The As interstitial in Si (N↑ − N↓ equivalent to 0 μB at q = +3 and 1 μB at q = +2) was studied in HSE (remark: the same atoms are lower as another defect; it has rearranged away from the named sites; one charge is never the lowest (negative U); such values missed their lab check), where its E(q = +3, Req of q = +2) − E(q = +3, Req of q = +3) equals 0.99 eV and its E(q = +2, Req of q = +3) − E(q = +2, Req of q = +2) equals 0.07 eV.

Within harmonic transition-state theory on rev-vdW-DF2, the reaction Al(CH3CH(CH2)CH3)2(EtCp)* → Al(CH3CH(CH2)CH3)2* + (EtCp)* on Al/Co-terminated CoAl(110) (remark: this method missed its lab check on barriers) is found to have a log₁₀(k_−1/s⁻¹), reverse step, per site with θ = 1 for each reacting adsorbate, T = 300 °C of 5.3 and a base-10 logarithm of the reactive sticking coefficient at 300 °C of 0.0.

Within transition-state theory on optB88-vdW//r2SCAN+rVV10, the reaction C3H7O* → C3H6 + O* + H* at a full inhibitor layer of isopropanol (bound by iPrOH + OH* → C3H7O* + H2O; 5.0 per nm²) on a-HfO2 (6.7 OH/nm²) (surface cell area 1.19 nm²) (remark: r2SCAN+rVV10 missed its lab check on layers' densities and losses; a lower path may exist; one patch of a glass that a learned potential made; the loss may only thin the layer; with estimated vibrations) is found to have a log10 of the net rate per site in s⁻¹ at 150 °C, ignoring competing reactions of -7.0, a log10 of the net rate per site in s⁻¹ at 250 °C, ignoring competing reactions of -3.1, a log10 of the net rate per site in s⁻¹ at 350 °C, ignoring competing reactions of -0.5 and a log10 of the net rate per site in s⁻¹ at 450 °C, ignoring competing reactions of 1.4.

Within r²SCAN, an O atom (bonded to 3 Ga; 3.75 Å from the defect) at interstitial H (charge -1; as H on metal; nearest metals Zn at 1.7 Å, In at 1.9 Å, Ga at 3.1 Å, Ga at 3.4 Å and Zn at 3.4 Å) in a-InGaZnO4 at a low density of 5.53 g/cm³ (remark: such values missed their lab check; a learned potential made the glass; usually not the lowest form at this charge) is found to have a nuclear quadrupole coupling constant C_Q of ¹⁷O of 4.69 MHz and an electric field gradient asymmetry parameter of 0.41.

Within HSE, wurtzite Al0.75Sc0.25N in which Mg replaces 6.25% of the cations and 2.08% of the N sites are left vacant for charge compensation (cell and ions relaxed to zero stress, single Al33Sc12Mg3N47 SQS cell) (remark: not checked against measurements) is found to have a cell length a of 3.249 Å and a unit-cell dimension along the c axis of 4.991 Å.

CNH* → NH* + C* on Mo(111) was studied in harmonic transition-state theory on RPBE//rev-vdW-DF2, where its base-10 logarithm of the forward reaction rate constant in s⁻¹ at 200 °C equals 7.2, its base-10 logarithm of the forward reaction rate constant in s⁻¹ at 300 °C equals 8.2, its base-10 logarithm of the forward reaction rate constant in s⁻¹ at 400 °C equals 8.9 and its log₁₀(k_−1/s⁻¹), reverse step, per site with θ = 1 for each reacting adsorbate, T = 300 °C equals 5.0.

Al(CH3)2I_ad → Al(CH3)2_ad + I_ad on Al-terminated γ-TiAl (110) was studied in rev-vdW-DF2 (remark: this method missed its lab check; no saddle, as the path falls straight to the products; a reactant or product has no intact minimum; further bonds break past the saddle), where its E_max of the proposed path vs. gas-phase reactant equals -1.35 eV.

Within r2SCAN on r2SCAN+rVV10 geometries, the reaction Si-Si + H2O → Si-OH + H-Si of one molecule with one Si-Si bond in hydrogenated amorphous silicon, with 10% H (modelled as H12Si108) (at one 2.34 Å bond picked as typical, with the attacked Si bonded to 4 Si, and the leaving Si to 4 Si at angles of 106°, 106° and 109° to the bond) (remark: the same calculation in r2SCAN+rVV10 missed its lab check on reaction energies; a learned potential made the glass; other bonds change too; some cells of the glass have a lower form) is found to have a ΔE_rxn (vs. free molecule + empty glass, negative = favourable) of 1.65 eV.